First-principles data

We ran TM on PtCo2NiGe2 [Pmm2] (remark: doubtful: it includes the strain energy of another functional's geometry) and found that its enthalpy of mixing ΔH_mix from the P4mm end members PtNi3Ge2 and PtCo3Ge2 is 9.689 meV/atom.